Simulation summary

LiYW2O8 [P2/c, No. 13]
functional: r2SCAN meta-GGA
EFG Vzz (W): 24.2 ×10²¹ V/m²
asymmetry parameter of the electric field gradient at W: 0.97

Zr3Cu4Sn4 [I-42m, No. 121]
functional: r2SCAN meta-GGA
EFG Vzz (Cu): 0.66 ×10²¹ V/m²
asymmetry parameter of the electric field gradient at Cu: 0.86
Cu quadrupolar coupling magnitude: 3.49 MHz
highest Cu NQR frequency: 1.95 MHz

Cs2TlSb2Cl9 [P-3m1, No. 164]
functional: r2SCAN+rVV10
EFG Vzz (Sb): -4.47 ×10²¹ V/m²
asymmetry parameter of the electric field gradient at Sb: 0.00
Sb quadrupolar coupling magnitude: 58.7 MHz
highest Sb NQR frequency: 17.6 MHz

Ca2ScZrSb4 [P2/m, No. 10]
functional: r2SCAN+rVV10
EFG Vzz (Sc): -0.65 ×10²¹ V/m²
asymmetry parameter of the electric field gradient at Sc: 0.65
Sc quadrupolar coupling magnitude: 3.48 MHz
highest Sc NQR frequency: 0.712 MHz
EFG Vzz (Zr): 1.51 ×10²¹ V/m²
asymmetry parameter of the electric field gradient at Zr: 0.95

Rb2YInCl6 [P21/c]
functional: r2SCAN+rVV10
EFG Vzz (In): 1.57 ×10²¹ V/m²
asymmetry parameter of the electric field gradient at In: 0.97
In quadrupolar coupling magnitude: 29.3 MHz
highest In NQR frequency: 4.48 MHz

Hf6AlSn2 [P-62m, No. 189]
functional: r2SCAN meta-GGA
EFG Vzz (Al): -1.76 ×10²¹ V/m²
asymmetry parameter of the electric field gradient at Al: 0.00
Al quadrupolar coupling magnitude: 6.25 MHz
highest Al NQR frequency: 1.87 MHz
EFG Vzz (Sn): 9.87 ×10²¹ V/m²
asymmetry parameter of the electric field gradient at Sn: 0.00

Cs2AgAuH6 [I4/mmm, No. 139]
functional: r2SCAN meta-GGA
EFG Vzz (Cs): 0.87 ×10²¹ V/m²
asymmetry parameter of the electric field gradient at Cs: 0.00
Cs quadrupolar coupling magnitude: 0.072 MHz
highest Cs NQR frequency: 0.015 MHz
EFG Vzz (Ag): -38.2 ×10²¹ V/m²
asymmetry parameter of the electric field gradient at Ag: 0.00

La3PtN [Pnma, No. 62]
functional: r2SCAN meta-GGA
EFG Vzz (N): -0.26 ×10²¹ V/m²
asymmetry parameter of the electric field gradient at N: 0.75
N quadrupolar coupling magnitude: 0.128 MHz
highest N NQR frequency: 0.120 MHz

BaAg4Br6 [I-42m, No. 121]
functional: r2SCAN+rVV10
EFG Vzz (Ag): -5.21 ×10²¹ V/m²
asymmetry parameter of the electric field gradient at Ag: 0.67
EFG Vzz (Ba): 1.51 ×10²¹ V/m²
asymmetry parameter of the electric field gradient at Ba: 0.00
Ba quadrupolar coupling magnitude: 8.60 MHz
highest Ba NQR frequency: 4.30 MHz

YNi2Ga2 [I4/mmm, No. 139]
functional: r2SCAN meta-GGA
EFG Vzz (Y): 7.17 ×10²¹ V/m²
asymmetry parameter of the electric field gradient at Y: 0.00
EFG Vzz (Ni): 0.08 ×10²¹ V/m²
asymmetry parameter of the electric field gradient at Ni: 0.00
Ni quadrupolar coupling magnitude: 0.317 MHz
highest Ni NQR frequency: 0.159 MHz

PbPaF6 [Fm-3m, No. 225]
functional: r2SCAN meta-GGA
EFG Vzz (Pb): 0.00 ×10²¹ V/m²
EFG Vzz (Pa): 0.00 ×10²¹ V/m²
EFG Vzz (F): 4.29 ×10²¹ V/m²
asymmetry parameter of the electric field gradient at F: 0.00

Y3Fe2Ge4 [C2/m]
functional: r2SCAN meta-GGA
EFG Vzz (Fe): 3.41 ×10²¹ V/m²
asymmetry parameter of the electric field gradient at Fe: 0.55